DFT results

Crystal  Symmetry  System  Functional  Result  observed
Cr(OH)F2·H2O  Cc  -  r²SCAN+U+rVV10  density 2.89 g/cm³  -
Hf2Rh2Sn  P4/mbm  ISPIN = 1  r²SCAN  density 12.34 g/cm³; cohesive energy 6.18 eV/atom; states at Fermi level 0.261 per eV per atom  -
RbLuS2  R-3m  -  r²SCAN+rVV10  density 5.24 g/cm³; energy above competing phases -209 meV/atom; cohesive energy 5.02 eV/atom  -
PbO  Ibam  -  r²SCAN+rVV10  density 9.58 g/cm³; energy above competing phases 9 meV/atom; cohesive energy 4.24 eV/atom  PbO (phase not stated): density = 9.6 g/cm³, cohesive energy = 661.5 kJ/mol (298 K)
LuNi4SnB  F-43m  -  r²SCAN  density 8.69 g/cm³; energy above competing phases 459 meV/atom; cohesive energy 4.62 eV/atom; states at Fermi level 0.50 per eV per atom  -
Ag4AuSbTe4  Cc  -  r²SCAN+rVV10  density 7.87 g/cm³; cohesive energy 2.97 eV/atom  -
CaIrO3-type Al2O3  -  -  r²SCAN  density 4.14 g/cm³; energy above competing phases 293 meV/atom; cohesive energy 6.16 eV/atom  Al2O3 (corundum, R-3c): cohesive energy = 731 kcal/mol; Al2O3 (phase not stated): density = 4 g/cm³ (fibre)
GdYN2  R-3m  -  r²SCAN  density 7.57 g/cm³; energy above competing phases 3 meV/atom; cohesive energy 6.30 eV/atom; states at Fermi level 0.01 per eV per atom  -
AcCrHO2  P42/mnm  -  r²SCAN+rVV10  density 8.40 g/cm³; energy above competing phases 137 meV/atom; cohesive energy 5.35 eV/atom  -
Ba2TaO3N  I4mm  -  r²SCAN+rVV10  density 7.59 g/cm³; energy above competing phases 81 meV/atom; cohesive energy 6.47 eV/atom  -
Mn2TaN4  Fd-3m  -  r²SCAN  density 7.73 g/cm³; cohesive energy 5.48 eV/atom; states at Fermi level 0.254 per eV per atom  -
LaPtAs  P63/mmc  -  r²SCAN  density 10.03 g/cm³; energy above competing phases -60 meV/atom; cohesive energy 5.63 eV/atom; states at Fermi level 0.20 per eV per atom  -